Computed values

Crystal	Space group	Case	Method	Remark	Result
diamond cubic Si	Fd-3m	interstitial Ag, in its lowest form at each charge	r2SCAN meta-GGA	-	diagonal component of the isotropic elastic dipole tensor, P_11 = P_22 = P_33 (charge state +1, E_F at VBM, positive for lattice expansion) 8.6 eV
beta-silicon nitride	-	platinum interstitial, charge +1, spin 1/2, about Ci symmetry, nucleus: N with 3 Si at 1.74 to 1.75 Å, 2.67 Å from the atom with the most spin, mean of 2 alike	DD-PBE0 on HSE06 geometries	-	isotropic ¹⁴N hfcc -1.54 MHz; ¹⁴N anisotropic hyperfine constant b (A∥ = a + 2b) -0.17 MHz; ¹⁴N quadrupole coupling constant e²qQ/h -2.12 MHz; net spin within the atom's Voronoi cell -0.009 electrons
additional O atom in a-TiN	-	in one cell, at the highest saddle of the easiest endless path, with nearby atoms Ti 1.90, Ti 1.95, Ti 1.97, Ti 2.13 Å away	r2SCAN meta-GGA	a learned potential made the glass; no mode is imaginary here, as the unstable one also moves the host	ν_min of the three O modes (host fixed) 397 cm⁻¹; second-highest of the three vibrational frequencies of O in the frozen host 541 cm⁻¹; ν_max of the three O modes (host fixed) 709 cm⁻¹
nickel monoaluminide	Pm-3m, #221	[001]-oriented step edge on the (110) face, unreconstructed single-layer step, vicinal (320) surface, terrace width 10.1 Å, most stable edge termination in PBEsol at mid-range chemical potentials, lowest-coordinated atom 8-fold Al, excess of 0.5 Al atoms per period relative to bulk plus terraces	DFT (PBEsol)	such dipoles came out smaller than the few measured ones	electric dipole moment of one repeat length of step (positive for work function change ΔΦ < 0) 0.259 D
polar orthorhombic HfO2 (space group 29) with cation-site Ba at 3.12% and compensating O vacancies on 1.56% of the O sublattice	-	epitaxial constraint: polar phase (111), biaxial strain -2%, orientation of lowest energy for this phase, 1 SQS, Hf31BaO63	r2SCAN+rVV10	-	V per cation 32.60 Å3; mean in-plane stress (tensile positive) -8.7 GPa
polar orthorhombic ZrO2 (space group 29) with cation-site Al at 6.25% and compensating O vacancies on 1.56% of the O sublattice	-	(001) film, -3% biaxial strain, one Zr30Al2O63 SQS	DFT (PBEsol)	not checked against measurements	lattice parameter a 5.083 Å; unit-cell parameter b 4.882 Å; cell length c 5.158 Å
reaction Al(CH3)2(Cp)* → Al(CH3)(Cp)* + CH3* on Al-terminated γ-TiAl(110)	-	-	RPBE//rev-vdW-DF2	this method puts whole depositions too far uphill	reaction energy relative to isolated adsorbed species, without coadsorbate interactions -0.25 eV
Ru (0001), bare	-	reaction AlMe2(OiPr) → AlMe(OiPr)* + Me* (AlMe2(OiPr) = isopropoxodimethylaluminium) at a full inhibitor layer of aniline (bound by aniline → C6H6N* + ½ H2; 1.9 per nm²), cell footprint 1.57 nm², gas pressure set to 10 Pa	transition-state theory on optB88-vdW//r2SCAN+rVV10	not checked against measurements; the product can fall back, so it assumes a further step that takes 1 s; with estimated vibrations	log10(net TOF / s⁻¹) at 150 °C, without competing reactions -6.8; log10(net TOF / s⁻¹) at 250 °C, without competing reactions -5.5; log10(net TOF / s⁻¹) at 350 °C, without competing reactions -5.1
an O vacancy in amorphous Ga2O3	-	180-atom sample no. 1	HSE06 (relaxed in HSE06)	a learned potential made the glass; not checked against measurements; the RPA puts such levels lower in energy	CTL (+2/0) depth from the CBM, most stable site at each charge 0.32 eV
aqueous conversion of [In(C6H5O)(H2O)5]²⁺ (octahedral, singlet, ligand bound by 1 phenolic O) to [In(C6H5O)(H2O)6]²⁺ (pentagonal bipyramidal, singlet, ligand bound by 1 phenolic O)	-	balanced by liquid water; ligand, in any protonation state: phenolate	r2SCAN-D4/SMD//B3LYP-D4 with no outer waters	not checked against measurements	standard Gibbs energy change at 25 °C 15.8 kJ mol⁻¹
gallium(III) phosphide	-	missing gallium atom, charge -2, spin 1/2, about C3v symmetry, nucleus: P with 3 Ga at 2.32 to 2.34 Å, 3.64 Å from the atom with the most spin, mean of 3 alike	PBEsol on HSE06 geometries	-	net spin within the atom's Voronoi cell 0.043 electrons
amorphous InGaZnO4 with 6.9 OH per nm²	-	surface O atom (bonded to H and 2 Ga; 1.8 Å below the adsorbate-free surface's top heavy atom) beside reacted F2 (split into F (on Ga and Zn) and F (on Ga)), coverage 0.86 per nm²	HSE06 ΔSCF on r2SCAN+rVV10 geometries	its lab check passed, but had no case like this; one small patch, and a learned potential made the glass; the surface is metastable, as it has a lower form; other products may be lower	oxygen 1s ionisation energy referred to the adsorbate-free surface's vacuum level after calibration against a single measured line 536.22 eV; O 1s binding energy shift relative to the substrate peak 1.69 eV
a-HfO2 (6.7 OH/nm²)	-	reaction O-[C4H12NSi]* + HfCl4 → O-HfCl3* + [C4H12NSi]Cl at a full inhibitor layer of bis(dimethylamino)dimethylsilane (bound by SiMe2(NMe2)2 + H* → SiC4H12N* + C2H7N; 1.7 per nm²), 1.19 nm² supercell	optB88-vdW//r2SCAN+rVV10	not checked against measurements; an unconfirmed saddle; one patch of a glass that a learned potential made	transition-state energy referenced to the reactants at infinite separation 0.78 eV; activation energy from the adsorbed state 2.91 eV
bare W(110)	-	trichloro(propyl)silane adsorbed, 1.13 nm² cell	r2SCAN+rVV10	-	shortest Cl–W distance between the molecule and the surface (Cl in the molecule, W in the surface) 2.72 Å; Bader charge of the adsorbate -0.12 e
Al/Ir-terminated IrAl(110) with one Ir atom 2.3 Å below the surface replaced by Hf	-	-	r2SCAN+rVV10 on rescaled rev-vdW-DF2 geometries	the same calculation in rev-vdW-DF2 missed its lab check on pure metals	substitution energy E_sub (Hf on the Ir site, elemental solid reference states) 0.69 eV; impurity segregation energy, E(this site) − E(same site type 4.4 Å deep) -1.58 eV
reaction Ir(MeCp)(cod)* + O* → Ir(cyclo[C(CH2)CHCHCHCH])(cod)* + OH* on Ir(211)	-	cod: 1,5-cyclooctadiene	RPBE//rev-vdW-DF2	this method puts whole depositions too far uphill	reaction energy relative to isolated adsorbed species, without coadsorbate interactions -0.50 eV